| Compound | Space group | System | Theory | Remark | γ_surf [J/m^2] |
|---|---|---|---|---|---|
| Ta3Pt4 | I4/mmm | (110) surface, 11.9 Å film | WC | doubtful: it includes the strain energy of another functional's geometry | 2.24 |